Computed values

Crystal	Symmetry	Functional	Result
PbLu2Te4	P2/m, #10	r²SCAN+rVV10 shifted to the HSE06 gap	refractive index at 589 nm (at 34° from c) 3.49; refractive index at 589 nm (along b) 3.58; refractive index at 589 nm (at 16° from a) 3.66
ordered MgTe0.5Se0.5	R-3m, #166	r²SCAN shifted to the HSE06 gap with spin–orbit coupling	refractive index at 589 nm (across c) 2.86; refractive index at 589 nm (along c) 2.81
C6H8N2O3S	P2_1/c, #14	r²SCAN+rVV10 shifted to the HSE06 gap	refractive index at 589 nm (along b) 1.68; refractive index at 589 nm (at 28° from a) 1.74; refractive index at 589 nm (at 32° from c) 2.00
RbAgPbCl6	P312, #149	r²SCAN+rVV10 shifted to the HSE06 gap	refractive index at 589 nm (across c) 1.79; refractive index at 589 nm (along c) 1.78
Li2BeI4	I-42m, #121	r²SCAN+rVV10 shifted to the HSE06 gap	refractive index at 589 nm (across c) 1.92; refractive index at 589 nm (along c) 1.91
PbAl2O5	Cmcm, #63	r²SCAN shifted to the HSE06 gap	refractive index at 589 nm (along a) 1.92; refractive index at 589 nm (along b) 1.97; refractive index at 589 nm (along c) 2.18
CaB5O8(OH)·H2O	P2_1/c, #14	r²SCAN+rVV10 shifted to the HSE06 gap	refractive index at 589 nm (along b) 1.55; refractive index at 589 nm (at 5° from c) 1.56; refractive index at 589 nm (nearly perpendicular to the bc plane) 1.61
LiPdCl4	P-1, #2	r²SCAN+rVV10 shifted to the HSE06 gap	refractive index at 589 nm (at 27° from c) 2.51; refractive index at 589 nm (at 41° from b) 2.67; refractive index at 589 nm (at 14° from a) 4.41
Li5AtCl4	P3m1	r²SCAN shifted to the HSE06 gap with spin–orbit coupling	refractive index at 589 nm (across c) 1.74; refractive index at 589 nm (along c) 1.75
NaLi2ScBr6	C2	r²SCAN+rVV10 shifted to the HSE06 gap	refractive index at 589 nm (perpendicular to the ab plane) 1.85; refractive index at 589 nm (along a) 1.88; refractive index at 589 nm (along b) 1.88
K3CeF7	Cm, #8	r²SCAN shifted to the HSE06 gap	refractive index at 589 nm (at 15° from a) 1.46; refractive index at 589 nm (at 20° from c) 1.47; refractive index at 589 nm (along b) 1.48
FeAl2S4 (iron thioaluminate)	I-42m, #121	r²SCAN shifted to the HSE06 gap	refractive index at 589 nm (across c) 2.13; refractive index at 589 nm (along c) 2.16